According to r2SCAN on HSE06 geometries, a P–Ti defect pair (P_Si–Ti_Si) in beta-Si₃N₄ (charge 0, spin 1/2, about C1 symmetry, nucleus: Si with 4 N at 1.73 to 1.74 Å, 4.59 Å from the atom with the most spin) (remark: the isotropic part lacks core polarization) has a Si-29 contact hyperfine constant of -15.5 MHz and a ²⁹Si dipolar hyperfine coupling T (A∥ = a_iso + 2T) of -0.98 MHz.
According to PBEsol on HSE06 geometries, a S–vacancy defect pair (S_C–V_C) in 4H-SiC (space group P6₃mc, #186) (4H polytype, charge +1, spin 1/2, on the hexagonal site of C and the quasi-cubic site of C, about Cs symmetry, nucleus: Si with 3 C at 1.88 to 1.91 Å, with the most spin, mean of 2 alike) (remark: the isotropic part lacks core polarization) has a Si-29 contact hyperfine constant of -191 MHz and a ²⁹Si dipolar hyperfine coupling T (A∥ = a_iso + 2T) of -25.7 MHz.
According to HSE06 hybrid DFT, Ga on Si's site next to interstitial Mn in diamond cubic Si (space group Fd-3m) (charge +1, spin 5/2, about C3v symmetry, nucleus: Si with 4 Si at 2.35 to 2.36 Å, 4.62 Å from the atom with the most spin, mean of 3 alike) (remark: the isotropic part lacks core polarization) has a Si-29 contact hyperfine constant of -1.52 MHz and a ²⁹Si dipolar hyperfine coupling T (A∥ = a_iso + 2T) of -0.26 MHz.
According to DD-PBE0 on HSE06 geometries, a Re atom occupying a Si lattice site (Re_Si) in zinc-blende Si₀.₅Ge₀.₅ (an ordered alloy, charge 0, spin 1/2, about D2d symmetry, nucleus: Si with 4 Ge at 2.40 to 2.41 Å, 3.93 Å from the atom with the most spin, mean of 8 alike) (remark: the isotropic part lacks core polarization) has a Si-29 contact hyperfine constant of -24.2 MHz and a ²⁹Si dipolar hyperfine coupling T (A∥ = a_iso + 2T) of -2.55 MHz.
According to HSE06 hybrid DFT, a Si–Si defect pair (Si_Hf–Si_Hf) in ordered Hf₀.₅Zr₀.₅O₂ (space group Pc, #7) (polar orthorhombic phase, Hf and Zr in alternate (001) planes, charge +1, spin 1/2, about C1 symmetry, nucleus: Si with 4 O at 1.64 to 1.67 Å, part of the defect, 2.88 Å from the atom with the most spin) (remark: a lower, rearranged state exists; the isotropic part lacks core polarization) has a Si-29 contact hyperfine constant of 2.59 MHz and a ²⁹Si dipolar hyperfine coupling T (A∥ = a_iso + 2T) of -0.37 MHz.
At the DD-PBE0 on HSE06 geometries level, Ni on Si's site in Si2N2O (space group Cmc21) (charge +1, spin 5/2, about C1 symmetry, nucleus: Si with 1 O at 1.61 Å and 3 N at 1.70 to 1.75 Å, 3.06 Å from the atom with the most spin) (remark: the isotropic part lacks core polarization) shows a Si-29 contact hyperfine constant of 4.60 MHz and a ²⁹Si dipolar hyperfine coupling T (A∥ = a_iso + 2T) of -0.25 MHz.
According to DD-PBE0 on HSE06 geometries, a Cd atom occupying a Si lattice site (Cd_Si) in low quartz (SiO₂) (charge +2, spin 2, about C2 symmetry, nucleus: Si with 4 O at 1.60 to 1.63 Å, 3.44 Å from the atom with the most spin, mean of 2 alike) (remark: a lower, rearranged state exists; the ground state is unsure; the isotropic part lacks core polarization) has a Si-29 contact hyperfine constant of 0.74 MHz and a ²⁹Si dipolar hyperfine coupling T (A∥ = a_iso + 2T) of -0.14 MHz.
According to r2SCAN on HSE06 geometries, F on O's site next to a vacancy of Hf in HfSiO4 (space group I41/amd) (charge 0, spin 1/2, about C1 symmetry, nucleus: Si with 4 O at 1.60 to 1.69 Å, 1.69 Å from the atom with the most spin) (remark: this charge is never the stable one; the isotropic part lacks core polarization) has a Si-29 contact hyperfine constant of 34.3 MHz and a ²⁹Si dipolar hyperfine coupling T (A∥ = a_iso + 2T) of -0.86 MHz.